formula  symmetry  system  theory  result
bismuthinite (bismuth trisulfide)  -  P = 2 GPa  r²SCAN+D3(BJ)  largest S–ligand distance in the first coordination shell 2.977 Å; ΔV/V$_{0}$ -4.724 %
C$_{14}$H$_{12}$O$_{8}$S$_{4}$  P-1  P = 1.5 GPa  r²SCAN+D3(BJ)  largest S–ligand distance in the first coordination shell 1.755 Å; ΔV/V$_{0}$ -9.149 %
Zr$_{2}$SnSSe$_{5}$  Cm  +0.8% (001) biaxial strain  r²SCAN+D3(BJ)  largest S–ligand distance in the first coordination shell 2.680 Å; out-of-plane strain normal to (001) -0.489 %
Cu2ZnSiS4  Pc  -1.5% biaxial strain in the (001) plane  HSE06 hybrid DFT  largest S–ligand distance in the first coordination shell 2.375 Å; out-of-plane strain normal to (001) 1.268 %
C24H12Cl4N4O2S8  P-1  -  r²SCAN+D3(BJ)  largest S–ligand distance in the first coordination shell 1.746 Å
sulphur  Cmcm  P = 6 GPa  HSE06+D3  largest S–ligand distance in the first coordination shell 1.851 Å; ΔV/V$_{0}$ -24.76 %
Cd$_{4}$HgS$_{4}$Te  Cm  +1.6% (001) biaxial strain  HSE06 hybrid DFT  largest S–ligand distance in the first coordination shell 2.590 Å; out-of-plane strain normal to (001) -1.988 %
Lu2S3  Pnma  -1% uniaxial strain along [001]  r2SCAN meta-GGA  largest S–ligand distance in the first coordination shell 2.804 Å; mean transverse strain ε$_{trans}$ 0.273 %